Formula	System	Theory	Remark	Result
AlN (0001) face with adsorbed fluorine (F/top-layer Al atomic ratio = 0.75)	surface Al atom (bonded to 3 N; 1.9 Å below the adsorbate-free surface's top heavy atom) beside intact adsorbed InMe3, areal coverage of 1.00 per square nanometer	HSE06 ΔSCF on r2SCAN+rVV10 geometries	its lab check passed, but had no case like this; the slab has an unscreened polarization field; partly dissociated, with a bond stretched by over 18%; the slab's own field lowers the top's lines by roughly 0.55 eV against the substrate's; its calibration, in a metal, may not carry over; at best metastable, as a reacted form is lower; a bond of the surface opens	BE(Al 2p3/2) relative to E_vac of the surface prior to adsorption (single-line experimental calibration) 80.68 eV
bare amorphous Al2O3	surface Al atom (bonded to 3 O, and to Br of the adsorbate; 0.1 Å below the adsorbate-free surface's top heavy atom) beside reacted HBr (split into Br (on Al) and H (on O)), coverage 0.90 per nm²	HSE06 ΔSCF on r2SCAN+rVV10 geometries	its lab check passed, but had no case like this; one small patch, and a learned potential made the glass; its calibration, in a metal, may not carry over; other products may be lower	BE(Al 2p3/2) relative to E_vac of the surface prior to adsorption (single-line experimental calibration) 79.87 eV
bare (111)-oriented aluminum surface	surface Al atom (bonded to 7 Al, and to C of the adsorbate; 0.4 Å above the adsorbate-free surface's top heavy atom) beside intact adsorbed CoCp(CO)2, areal coverage of 0.91 per square nanometer	r2SCAN ΔSCF on r2SCAN+rVV10 geometries	its lab check passed, but had no case like this; partly dissociated, with a bond stretched by over 18%	Al 2p3/2 binding energy (referenced to the Fermi level, calibrated to one measured line) 72.67 eV; Al 2p3/2 chemical shift referenced to the substrate's own Al 2p3/2 line 0.02 eV; initial-state contribution to the Al 2p3/2 core-level shift relative to the substrate peak -0.02 eV; final-state term of ΔE_B(Al 2p3/2) relative to the substrate peak 0.04 eV
Si(100)-(2×1):F with F–Si–Si–F dimers	Al atom (bonded to 3 C, and to F of the surface) of intact adsorbed AlEt3, areal coverage of 0.85 per square nanometer	r2SCAN ΔSCF on r2SCAN+rVV10 geometries	its lab check passed, but had no case like this; its calibration, in a metal, may not carry over; at best metastable, as a reacted form is lower	BE(Al 2p3/2) relative to E_vac of the surface prior to adsorption (single-line experimental calibration) 77.78 eV